First-principles data

Y2Zn2Cd (space group P4/mbm) | PBEsol | lowest zone-center optical phonon frequency (negative if imaginary): 72.24 cm⁻¹